| formula | space group | functional | ΔEf [eV/atom] |
|---|---|---|---|
| MnNi5 | C2/m | r2SCAN | -0.09 |